First-principles data

| crystal | system | method | remark | outward kinetic energy left to the Br once it has escaped (estimated after a recoil of 5.641 eV) [eV] |
|---|---|---|---|---|
| hydroxylated m-HfO<sub>2</sub> (-111) with 2.3/nm² terminal OH and 2.3/nm² bridging OH, subsequently modified by replacing OH with Br (0.8/nm²) | recoil ejection of Br from the surface, Br knocked outward at 0° to the surface normal, no atom higher, 3 Br-Hf bonds to the substrate, 1.31 nm² supercell at 0 K | r2SCAN molecular dynamics | not checked against measurements; it probably comes clear as an ion, and the cost of making it neutral is counted | 0.13 |